Simulation summary

At the GGA-PBEsol level, polar orthorhombic (Pca21) HfO2 with Ti on 6.25% of the cation sites ((001) film at +1% biaxial strain, one quasi-random Hf30Ti2O64 cell, single domain, axis 1 the long one and 3 along the polarization as counted from fluorite) (remark: not checked against measurements) shows an elastic stiffness constant C11 of 274 GPa, an elastic stiffness constant C22 of 367 GPa, an elastic stiffness constant C33 of 359 GPa, an elastic stiffness constant C23 of 106 GPa, an elastic stiffness constant C13 of 69 GPa and an elastic stiffness constant C12 of 87 GPa.
According to r2SCAN meta-GGA, MoSi2 (I4/mmm) (C11b structure, in tension along [111], other stresses relaxed) (remark: past the first instability in r2SCAN) has a d(Si–Si) (most elongated Si–Si bond, tensile strain ε = 18.8%) of 3.241 Å and a d(Si–Si) (most elongated Si–Si bond, tensile strain ε = 20%) of 3.320 Å.
According to r2SCAN+rVV10, the reaction Mo(CO)6 → Mo(CO)5* + CO at a full inhibitor layer of 2,2,6,6-tetramethyl-3,5-heptanedione (enol) (bound by Hthd + OH* → C11H19O2* + H2O; 1.4 per nm²) on amorphous SiO2 with 4.1 OH per nm² (1.45 nm² cell) (remark: not checked against measurements; one patch of a glass that a learned potential made; the reference layer relaxed to a lower form; the separated products may be too high; the slab has a lower form) has a ΔE_r for non-interacting reactants going to non-interacting products of 0.86 eV.
At the r2SCAN meta-GGA level, Mo at the Σ13 (31-40)[0001] symmetric tilt grain boundary in hcp Ru (one solute atom per 0.83 nm²) (remark: only its sign was checked against measurements; the host has moments that may be an artifact) shows a Rice-Wang ΔW_sep per solute, most favorable free-surface site on either side of the fracture (< 0 embrittling) of 0.05 eV and a ΔW_sep per unit area with the solute on its preferred fracture surface, at the most stable site of 0.01 J/m2.
According to r2SCAN + Boltzmann transport, Os2Al3-type Ru2Al3(110) roughened by 0.5 monolayer of its own atoms on random lattice sites (mean of 2 samples, 155 Å² surface cell) (remark: this method missed its lab check on pure metals) has a non-specularity 1 − p of electron scattering (0 if specular) of 0.811, a thickness-normalized surface resistivity contribution, Δρ·t per surface, thick film, current-direction average of 41.32 μΩ cm nm, a Δρ·d per surface, thick-film limit, I ∥ [1-10] of 26.22 μΩ cm nm and a Δρ·d per surface, thick-film limit, I ∥ [001] of 56.42 μΩ cm nm.
At the scalar-relativistic r2SCAN level, a neutral Ge atom interacting with a neutral Tc atom in vacuum (lowest-energy spin-unrestricted solution found) shows a ⟨S**2⟩ at r = 1.3 Å of 1.09, a ⟨S**2⟩ at r = 1.4 Å of 1.14, a ⟨S**2⟩ at r = 1.5 Å of 1.27, a ⟨S**2⟩ at r = 1.6 Å of 3.79, a ⟨S**2⟩ at r = 1.8 Å of 3.84 and a ⟨S**2⟩ at r = 2 Å of 3.98.
According to B2GP-PLYP-D3(BJ)//ωB97X-D3(BJ), the gas-phase dissociation W(CO)2(NH3) → W(CO)2 + NH3 (remark: not checked against measurements) has a D_0 of 1.55 eV.
At the r2SCAN-D4//ωB97X-D3(BJ) level, the gas-phase dissociative ionization e⁻ + GeMe2(tBu) → GeMe2⁺ + tBu + 2 e⁻ (remark: not checked against measurements) shows a minimum energy thermochemically required for the reaction at 0 K of 9.36 eV.